When CH2C(CH)CH2O adsorbed on Ru(10-15) is calculated with rev-vdW-DF2, the d_min(C–Ru), adsorbate C to surface Ru is 2.06 Å, the d_min(H–Ru), adsorbate H to surface Ru is 1.91 Å, the d_min(O–Ru), adsorbate O to surface Ru is 2.07 Å, the r(C–H) within the adsorbate is 1.18 Å, the d_max(C-C) within the adsorbate is 1.53 Å and the r(C–O) within the adsorbate is 1.44 Å.